First-principles data

SrSnSeO6 (P312), on the lattice of SrSnTeO6 by LDA -> ⟨ε∞⟩ 3.678, direction-averaged n(0) 1.918, birefringence n∥ − n⊥ relative to the optic axis -0.232
KRb3Pt2H4 (P-4m2) by r2SCAN+D3(BJ) -> ⟨ε∞⟩ 3.221, direction-averaged n(0) 1.795, birefringence n∥ − n⊥ relative to the optic axis -0.018
Ga5AlN6 (Cmmm), +2% biaxial strain in the (001) plane by PBEsol (remark: doubtful) -> ⟨ε∞⟩ 7.857, direction-averaged n(0) 2.803
Fr2BaPbF6 (R3) by PBEsol -> ⟨ε∞⟩ 2.678, direction-averaged n(0) 1.637, birefringence n∥ − n⊥ relative to the optic axis -0.006